Calculated properties

crystal; space group; system; functional; result
GaMgO₄Sc; Imma, orthorhombic; -; PBEsol; "calculated density 4.308 g/cm^3; ⟨dNN⟩ 2.007 Å; lattice parameter a 5.996 Å; cell length b 6.124 Å; unit-cell parameter c 8.524 Å; ⟨d⟩ from the Sc site to its 6 NNs 2.092 Å"
Au₄In₂Rb; I4/mcm, tetragonal; +1.6% uniaxial strain along [001], other dimensions held; r2SCAN; "⟨dNN⟩ 2.885 Å; smallest first-neighbour distance of indium 2.821 Å; first-shell In bond distance (max.) 2.980 Å"